GW (G0W0@PBE) run on 4H-silicon carbide, (0001) plane strained biaxially by +2%, remaining dimensions unchanged finished: calculated band gap = 3.0 eV [expt.: unstrained SiC (4H, P63mc): band gap = 3.23 eV (300 K)]
HSE06@PBE run on BiF3 (bismuth trifluoride) [Fm-3m] finished: calculated band gap = 6.0 eV